Q: What does sX-LDA give for the (010) surface plane of MgTiO<sub>3</sub> (P-1) (slab thickness = 9.7 Å)?
A: The CBM depth below vacuum is 3.82 eV.

Q: What does r²SCAN give for the (010) surface plane of TiTaO<sub>4</sub> (P2/c) (slab thickness = 5.6 Å)?
A: The CBM depth below vacuum is 3.89 eV.